Calculated properties

Li3CuS2 (Ibam); r2SCAN+rVV10; crystal density 2.60 g/cm3; energy relative to competing phases 17 meV atom⁻¹; atomisation energy per atom 3.70 eV per atom
LiCaC$_2$N (#12); DFT (PBEsol); crystal density 2.29 g/cm3
CaReO3 (Pnma); r2SCAN meta-GGA; largest atomic magnetic moment 1.23 μ_B; magnetization 0.00 T; energy of the lowest non-ferromagnetic order relative to the ferromagnetic state -361.3 meV per magnetic atom
Pd$_3$BrCl$_5$ (#2), gap: HSE06, wavelength: 2000, thickness: 500; r2SCAN+rVV10 with independent particles and HSE06's gap, where absorption reaches 1 per μm (remark: by direct transitions alone, 0.51 eV above the indirect gap); optical absorption edge taken at α = 1 μm⁻¹ 2.66 eV